- Li2O6PaPu (R-3, rhombohedral): r2SCAN magnetic moment at the Pu site 2.73 Bohr magnetons
- Ca4Zn3 (R-3m): r2SCAN per-atom electron population of the occupied Zn(3d) states 10, occupied Zn 3d band centre relative to E_F -7.19 eV